DFT results

Ca5Zn3 (space group Fmmm), Ni substituting for Zn (8-fold site), 1 in 12 / r²SCAN (remark: doubtful) / ΔE_sub: 0.86 eV
Ga₃In₂AsSb₄ (space group Cm), neutral point defect Sb_{Ga} (site 2 of 3), 30-atom cell / HSE06 (remark: doubtful) / total spin magnetic moment of the cell: 0.500 Bohr magnetons / largest single-site spin moment (m_max): 0.041 Bohr magnetons
Ni₄Pd (space group C2/m), (001) surface plane, 15.9 Å film / PBEsol / total magnetic moment per atom: 0.60 μB/atom
Al₂CuNi₃ (space group Cmmm) / MACE-MPA-0 (machine-learned potential) / cell volume per atom: 11.8 Å³/atom
Sc3As2S (space group Immm), (010) surface, 8.0 Å film / HSE03 / work function φ: 3.33 eV
Al₅YN₆ (space group P2/m) / PBEsol / formation energy: -1.31 eV atom⁻¹
GaTi₃ (space group Pm3̄n), neutral point defect Ga_{Ti}, 32-atom cell / PBEsol / density of states within about 0.4 eV of the Fermi energy: 1.226 states/eV per atom
La2TaNbO8 (space group C2) / SevenNet-0 (machine-learned potential) / formation energy: -3.22 eV atom⁻¹
GaCu₃Hf₂ (space group Fmmm), neutral point defect Ga_{Hf} (next to 10 Cu, 2 Ga and 2 Hf), 36-atom cell, from the pure elements / LDA (remark: doubtful: it includes the strain energy of another functional's geometry) / formation enthalpy: 1.14 eV
MnCu3Al4 (space group P4/mmm), neutral Cu vacancy (next to 8 Al, 5 Cu and 1 Mn), 32-atom cell, from the pure elements / optPBE-vdW (remark: doubtful: it includes the strain energy of another functional's geometry) / formation enthalpy: -0.02 eV
Y₄BSe₂S (space group Cmmm) / PET-OMat-S (machine-learned potential) / bulk modulus B_0: 76 GPa
NbHf₆C₇ (space group R3̄m), neutral point defect Cᵢ, 42-atom cell / HSE06 / density of states within about 0.4 eV of the Fermi energy: 0.161 states/eV per atom
IrTi₂ (space group I4/mmm), neutral point defect V_{Ti}, 27-atom cell, Ir-rich / r²SCAN / formation enthalpy: 2.71 eV
AlRbSbH (space group R3m), (112̄0) surface plane, 13.1 Å film / r²SCAN / electron affinity: 2.45 eV
wadsleyite (Mg₂SiO₄), point defect Pt_{Si}, 1 in 8 / r2SCAN+rVV10 / ΔE_sub: 10.85 eV
Tl₂SrO₂ (space group R3̄m) / HISS / calculated minimum direct band gap: 2.889 eV